Simulation summary

crystal & symmetry & method & result \\
\hline
CaTe2O5 & #14 & DFT-r2SCAN & crystal density 4.56 g/cm^3; energy relative to competing phases -15 meV/atom; cohesive energy (E_coh) 4.36 eV per atom \\
TiV15O24 & P1 & r2SCAN+U & crystal density 4.88 g/cm^3; energy relative to competing phases 6 meV/atom \\